First-principles data

Ni3IrGe2 in Pmc21 / r²SCAN / V/N: 12.4 Å^3/atom
brucite Mg(OH)₂ in P3̄m1, trigonal / r²SCAN+U, scaled to measurement / Mn²⁺ emission energy (r2SCAN+U): 1.61 eV
BiSbTe₃ in R3m, rhombohedral / the single-layer tool (HSE06, on r²SCAN+rVV10's structure) / HSE06 band gap of the free-standing monolayer: 1.19 eV
Ga₂Al₂GeO₈ in C2/m, monoclinic / r²SCAN / calculated band gap: 3.79 eV